| Formula | Case | Functional | Remark | ΔE$_{a}$,app (covered − clean), with gas-phase reference states [eV] |
|---|---|---|---|---|
| the reaction MoCp(CO)2(NO)* → MoCp(CO)2* + NO* on Mo(321) precovered with 10.8 O per nm² | 1.67 nm² cell | rev-vdW-DF2 | this method missed its lab check on clean surfaces' barriers; the clean surface's value is doubtful | 3.32 |
| surface reaction CH$_{3}$OH_ads → CH$_{3}$O_ads + H_ads on Ru(0001) with 2.9 × 10¹⁴ cm⁻² of preadsorbed CH$_{2}$CHCH$_{2}$ | A = 1.02 nm² | r²SCAN+rVV10//rev-vdW-DF2 | the same calculation in rev-vdW-DF2 missed its lab check on clean surfaces' barriers; it binds differently on the clean surface | -0.03 |
| reaction Rh(EtCp)(chd)* → Rh(chd)* + (EtCp)* on Rh(111) precovered with 10.2 H per nm² | 1.57 nm² cell, chd: 1,3-cyclohexadiene | optB88-vdW//rev-vdW-DF2 | the same calculation in rev-vdW-DF2 missed its lab check on clean surfaces' barriers; the clean surface's value is doubtful; DFT didn't follow the whole path; the saddle is mainly another motion than the bond's breaking | 0.36 |
| reaction Ir(cod)(Cp)* → Ir(Cp)* + cod* on Ir(111) precovered with 5.6 CO per nm² | 1.61 nm² cell, cod: 1,5-cyclooctadiene | RPBE//rev-vdW-DF2 | the barrier may be too high, as the path starts above the reactants' lowest state; DFT didn't follow the whole path; the clean surface's value is doubtful | 1.29 |